Simulation summary

| formula | symmetry | system | theory | surface energy [J/m²] |
|---|---|---|---|---|
| orthorhombic magnesium silicon nitride(100) surface | Pna2_1 | 5.3 Å film | MACE-MPA-0 (machine-learned potential) | 1.9 |